According to PBE0-D3(BJ)/SMD//B3LYP-D4 with 12 explicit outer waters, the aqueous equilibrium [Zr(OH)2(H2O)6]²⁺ + C2H4O3 ⇌ [Zr(C2H3O3)(OH)(H2O)5]²⁺ + 2 H2O (ligand, in any protonation state: glycolate) (remark: not checked against measurements, and ωB97M-V/SMD's mean absolute error on binding constants is 2.5 log units) has a logarithm of the equilibrium constant (log_10 K) at 25 °C of 8.9.
At the LC-ωPBE-D3(BJ)/SMD//B3LYP-D4 with no outer waters level, the aqueous equilibrium [WO4]²⁻ + C2H6O2 ⇌ [WO3(C2H4O2)(H2O)]²⁻ (ligand, in any protonation state: ethylene glycol) (remark: not checked against measurements, and ωB97M-V/SMD's mean absolute error on binding constants is 9.3 log units) shows a logarithm of the equilibrium constant (log_10 K) at 25 °C of -6.8.
According to PBE0-D3(BJ)/SMD//B3LYP-D4 with 12 explicit outer waters, the aqueous equilibrium [Hf(OH)4(H2O)2] + C4H7NO4 ⇌ [Hf(C4H6NO4)(OH)3(H2O)2] + H2O (ligand, in any protonation state: L-aspartate) (remark: not checked against measurements, and ωB97M-V/SMD's mean absolute error on binding constants is 2.5 log units) has a logarithm of the equilibrium constant (log_10 K) at 25 °C of 8.7.
At the r2SCAN-D4/SMD//B3LYP-D4 with no outer waters level, the aqueous equilibrium [Zr(C2H3O2)(OH)(H2O)5]²⁺ + C2H4O2 ⇌ [Zr(C2H3O2)2(H2O)4]²⁺ + 2 H2O (ligand, in any protonation state: acetate) (remark: not checked against measurements, and ωB97M-V/SMD's mean absolute error on binding constants is 9.3 log units) shows a logarithm of the equilibrium constant (log_10 K) at 25 °C of 1.9.
According to ωB97M-V/SMD//B3LYP-D4 with no outer waters, the aqueous reaction [Ge(C2O4)(OH)3(H2O)]⁻ + C2H2O4 → [Ge(C2O4)2(OH)(H2O)]⁻ + 2 H2O (ligand, in any protonation state: oxalate) (remark: not checked against measurements, and ωB97M-V/SMD's mean absolute error on binding constants is 9.3 log units) has a logarithm of the equilibrium constant (log_10 K) at 25 °C of 8.8 and a standard free energy of reaction (ΔG°_r, 25 °C) of -50.4 kJ/mol.
At the PBE0-D3(BJ)/SMD//B3LYP-D4 with no outer waters level, the association of [MoO(OH)4]⁻ with HF in aqueous solution, yielding [MoOF(OH)3(H2O)]⁻ (remark: not checked against measurements, and ωB97M-V/SMD's mean absolute error on binding constants is 9.3 log units) shows a logarithm of the equilibrium constant (log_10 K) at 25 °C of 4.4.
At the r2SCAN-D4/SMD//B3LYP-D4 with no outer waters level, [SiO2(OH)2]²⁻ + C9H7NO ⇌ [SiO2(C9H6NO)(OH)]²⁻ + H2O in water (ligand, in any protonation state: 8-hydroxyquinolinate) (remark: not checked against measurements, and ωB97M-V/SMD's mean absolute error on binding constants is 9.3 log units) shows a logarithm of the equilibrium constant (log_10 K) at 25 °C of -2.1.
According to PBE0-D3(BJ)/SMD//B3LYP-D4 with 12 explicit outer waters, the aqueous reaction [TaO(OH)4(H2O)]⁻ + C6H6O3 → [TaO(C6H5O3)(OH)3]⁻ + 2 H2O (ligand, in any protonation state: maltolate) (remark: not checked against measurements, and ωB97M-V/SMD's mean absolute error on binding constants is 2.5 log units) has a logarithm of the equilibrium constant (log_10 K) at 25 °C of 9.7.